DFT results

- Ba3RhC3N3 in P63/m: r2SCAN meta-GGA density ρ 4.55 g/cm³, ΔE vs. competing phases -94 meV per atom, energy of cohesion 5.62 eV/atom
- yttrium gold selenide Y5AuSe4 in I4/m: r²SCAN+rVV10 bulk modulus 79 GPa